{"formula": "elementary step MoH2* + H* → MoH* + H2* on Mo(111)", "xc": "optB88-vdW//rev-vdW-DF2", "remark": "this method puts whole depositions too far uphill", "ΔE of reaction with adsorbates at infinite separation [eV]": 1.03}
{"formula": "elementary step Al(N(CH3)2)2* + RhF6* → Al(N(CH3)2)2F* + RhF5* on RhAl(110) with mixed Al/Rh termination", "xc": "r2SCAN+rVV10//rev-vdW-DF2", "remark": "this method puts whole depositions too far uphill", "ΔE of reaction with adsorbates at infinite separation [eV]": -4.36}
{"formula": "clean Ru(0001) surface", "case": "reaction Al(iBu)3 → AlC4H9* + C4H9* + C4H9* (in which further bonds part too; Al(iBu)3 = triisobutylaluminium), 1.57 nm² cell", "xc": "optB88-vdW//r2SCAN+rVV10", "remark": "not checked against measurements; other bonds change too", "E(adsorbed products) − E(separated reactants), with the surface annealed [eV]": -3.23}
{"formula": "bare Cu(111)", "case": "reaction [C5H7O2]* + Hf(OtBu)4 → OtBu* + [C5H7O2]Hf(OtBu)3* (Hf(OtBu)4 = tetrakis(tert-butoxo)hafnium) at a full inhibitor layer of acetylacetone (enol) (bound by Hacac → C5H7O2* + ½ H2; 2.7 per nm²), 1.48 nm² cell", "xc": "r2SCAN+rVV10", "remark": "not checked against measurements; a product has no bond to the surface, and might desorb", "reaction energy with the products still adsorbed, referenced to the separated reactants [eV]": -1.67}